Calculated properties

InPt6Sc (space group Fm-3m) by r²SCAN -> ΔEf -0.76 eV per atom
SnInSiAs (space group R3m) by HSE -> calculated smallest valence-to-conduction band separation at the same k-point 0.80 eV
TiPb2O4 (space group P42/mbc) by r2SCANh -> total magnetic moment per atom 0.00 μ_B/atom
AlZn2CsTe4 (space group Ama2) by HSEsol -> total magnetic moment per atom 0.00 μ_B/atom
(10-14) TaZrC2 surface (space group R-3m) by GGA-PBEsol -> work function Φ 3.59 eV
Mg4VO5 (space group I4/m), temperature: 300 by r2SCAN+U (remark: without scattering by spins) -> largest principal value of the r2SCAN+U BTE lattice thermal conductivity tensor at 300 K 34.04 W m-1 K-1, average κL at 300 K without isotope scattering (r2SCAN+U, phonon BTE) 35.07 W m-1 K-1, a-axis lattice thermal conductivity κ_lat at 300 K (r2SCAN+U, phonon BTE) 33.01 W m-1 K-1, r2SCAN+U phonon thermal conductivity in the b direction at 300 K from the Boltzmann transport equation 33.01 W m-1 K-1, c-axis lattice thermal conductivity at 300 K from the Boltzmann transport equation with r2SCAN+U 34.04 W m-1 K-1
SrPt2B2C (space group I4/mmm) by isotropic Eliashberg theory in r2SCAN -> superconducting Tc within the isotropic approximation to Eliashberg theory 0.0 K
NiSiO3 (space group C2/c), (110) surface by r2SCAN+U -> γ_surf 1.07 J/m2
(11-20) ZnMg13Se14 surface (space group P3m1) by r2SCAN+rVV10 -> γ_surf 0.89 J/m2
KTlIn2Se4 (space group I422) by r2SCAN+rVV10 -> volume per atom 27.8 Å^3/atom
Be3CdSe4 (space group Pmn21) by HSE -> total magnetic moment per atom 0.00 μ_B/atom
ScHf3N4 (space group R-3m) by r²SCAN -> logarithmic average phonon frequency ω_log in r2SCAN 24.9 meV, r2SCAN London penetration depth λL in the clean limit 38 nm, clean-limit coherence length (r2SCAN) 82 nm, relative width of the superconducting gap distribution on the Fermi surface (r2SCAN functional) 43 %, twice the first moment of the Eliashberg function α²F(ω) in r2SCAN 1094 meV²
Re4TaLi (space group F-43m) by a learned potential, on a structure that the potential relaxed and DFT didn't -> mean atomic volume of the structure optimised with a machine-learned potential and not with DFT 16.02 Å^3/atom, E_f (MLIP energy and geometry, not DFT-relaxed) 0.193 eV per atom, MLIP energy above competing phases (MLIP-relaxed structure, no DFT relaxation) 348 meV/atom
BiSbC3H6Te2Cl2 (space group Pm) by HSE06 with spin-orbit coupling -> HSE06+SOC band gap 0.82 eV, HSE06 spin-splitting energy ΔE at the VBM 0.000 meV, HSE06 linear spin-splitting constant α_VBM 0.05 eV Å, Rashba character of the spin texture around the valence band maximum in HSE06 49 %, HSE06 VB-edge uniaxial spin fraction 98 %, overall proportion of VBM spin polarization along one axis from HSE06 98 %
Zn3Si2P4Te (space group C2) by r2SCANh -> calculated smallest valence-to-conduction band separation at the same k-point 1.97 eV, calculated electronic band gap Eg with SOC included 1.73 eV, crystallographic density Dx 4.10 g/cm3, decomposition energy ΔEd (compound minus competing phases) 66 meV/atom
Li2ZnSeS (space group P3m1) by r²SCAN -> maximum thickness-mode coupling k_t² for longitudinal bulk acoustic waves 14.2 %, largest e33 over all crystal orientations 0.88 C m⁻², hydrostatic charge constant (dh) 11.4 pC/N, minimum principal converse piezoelectric coefficient d with the field along the polar axis -0.7 pC/N